| formula | space group | method | elastic stiffness coefficient c33 [GPa] | elastic stiffness coefficient c44 [GPa] | highest Γ-point phonon frequency of the simulation cell [cm-1] | E_mix (ref. CdAt2 and ZnAt2, both P-3m1) [meV/atom] | VRH Poisson's ratio |
|---|---|---|---|---|---|---|---|
| trigonal At8CdZn3 | No. 164 | rVV10 | 28.78 | 3.65 | 131.8 | 4.968 | 0.359 |